amorphous InGaZnO4 of low density (4.75 g/cm³), O atom (bonded to 2 In and 2 Zn; 2.80 Å from the defect) at an O vacancy holding two H (charge 0; as two H on metals; the missing O was bonded to 2 In, 1 Ga and 1 Zn; nearest metals In at 2.0 Å, Ga at 2.3 Å, In at 2.5 Å, Zn at 2.5 Å and Zn at 3.4 Å) by r2SCAN meta-GGA (remark: such values missed their lab check; a learned potential made the glass; the sign means little, as η is near 1) -> ¹⁷O quadrupole coupling constant (C_Q) -1.99 MHz, η_Q 0.96